NbMoSeTe3 (P3m1), neutral Mo-on-Se antisite, 24-atom cell, from the pure elements
functional: BEEF-vdW
remark: doubtful: it includes the strain energy of another functional's geometry
formation enthalpy: 4.13 eV

As2GaIn (Pmc2_1), neutral gallium vacancy, relative to the pure elements, supercell of 32 atoms
functional: r2SCAN+D3(BJ)
formation enthalpy: 3.66 eV

Pd3Te10Zr2 (P-1), neutral tellurium vacancy (site 1 of 5), relative to the pure elements, supercell of 30 atoms
functional: rev-vdW-DF2
remark: doubtful: it includes the strain energy of another functional's geometry
formation enthalpy: 1.45 eV

Sr2Mg2Sb3 (P-1), neutral Sr vacancy (11-fold site), 28-atom cell, from the pure elements
functional: PET-OMat-S (machine-learned potential)
formation enthalpy: 3.44 eV

I5In2Tl3 (C2/m), neutral indium-on-thallium antisite defect (site 2 of 2), relative to the pure elements, supercell of 30 atoms
functional: SOGGA
remark: doubtful: it includes the strain energy of another functional's geometry
formation enthalpy: 0.46 eV

InIr4Se8 (I-4m2), neutral interstitial indium, relative to the pure elements, supercell of 26 atoms
functional: r2SCAN
formation enthalpy: -0.64 eV

ScZr4Se8 (R-3m), neutral Sc interstitial, 26-atom cell, from the pure elements
functional: LDA
remark: doubtful: it includes the strain energy of another functional's geometry
formation enthalpy: -2.18 eV

AsGa4PSb2 (Pmm2), neutral antimony vacancy, relative to the pure elements, supercell of 32 atoms
functional: r2SCAN
formation enthalpy: 2.49 eV

GaSe2Y (R-3m), neutral yttrium vacancy, relative to the pure elements, supercell of 28 atoms
functional: r2SCAN
formation enthalpy: 6.40 eV

Al3Au2Hf3Ir (P31m), neutral gold vacancy, relative to the pure elements, supercell of 27 atoms
functional: PBEsol
formation enthalpy: 3.22 eV

In12MgSn3 (P4/mmm), neutral magnesium-on-indium antisite defect (site 4 of 5), relative to the pure elements, supercell of 32 atoms
functional: PET-OMat-S (machine-learned potential)
remark: doubtful: it relaxed to a cell whose proportions differ from the given one's by over 8%
formation enthalpy: -0.16 eV

Ge11Sn (Pmm2), neutral lithium in an interstitial position, 24-atom cell, Ge-rich growth conditions
functional: TPSS
remark: doubtful: it includes the strain energy of another functional's geometry
formation enthalpy: 0.21 eV

Al2Cu2NbTa (Amm2), neutral niobium vacancy, relative to the pure elements, supercell of 36 atoms
functional: r2SCAN+SOC
remark: doubtful: it includes the strain energy of another functional's geometry
formation enthalpy: 3.20 eV

CaPt3B (P-6m2), neutral N interstitial, 30-atom cell, from the pure elements
functional: SevenNet-0 (machine-learned potential)
formation enthalpy: 1.37 eV

CsRbCa2Bi2 (P4mm), neutral Bi vacancy (site 1 of 2), 24-atom cell, from the pure elements
functional: PBEsol
formation enthalpy: 3.23 eV

AsCoHf (Pnma), neutral hydrogen in an interstitial position, relative to the pure elements, supercell of 24 atoms
functional: optB86b-vdW
remark: doubtful: it includes the strain energy of another functional's geometry
formation enthalpy: 0.51 eV

CrMnV2 (Fm-3m), neutral nitrogen in an interstitial position, relative to the pure elements, supercell of 32 atoms
functional: SevenNet-l3i5 (machine-learned potential)
formation enthalpy: -2.07 eV

Al4Cu3La2Zn (P-4m2), neutral aluminum vacancy (site 3 of 3), relative to the pure elements, supercell of 30 atoms
functional: HSE06
remark: doubtful: it includes the strain energy of another functional's geometry
formation enthalpy: 1.78 eV

Cd4ZnS4Te (Imm2), neutral S vacancy (site 4 of 4), 30-atom cell, from the pure elements
functional: r2SCAN+rVV10
formation enthalpy: 3.26 eV

AlAs4In3 (R-3m), neutral aluminum-on-indium antisite defect (site 1 of 2), relative to the pure elements, supercell of 32 atoms
functional: PET-OMAD-S (machine-learned potential)
formation enthalpy: -0.19 eV

O9ScSr3Ti2 (P-3m1), neutral titanium vacancy, relative to the pure elements, supercell of 30 atoms
functional: HSE06
remark: doubtful: it includes the strain energy of another functional's geometry
formation enthalpy: 20.26 eV

GeMoO4 (I4_1md), neutral germanium-on-molybdenum antisite defect, relative to the pure elements, supercell of 24 atoms
functional: r2SCAN
formation enthalpy: 1.09 eV

Al12Ga3Zn (P4/mmm), neutral aluminum vacancy (site 2 of 5), relative to the pure elements, supercell of 32 atoms
functional: SOGGA
remark: doubtful: it includes the strain energy of another functional's geometry
formation enthalpy: 0.40 eV

Al5SnSr5 (P-6m2), neutral aluminum vacancy (6-fold site), relative to the pure elements, supercell of 44 atoms
functional: r2SCAN
formation enthalpy: 1.63 eV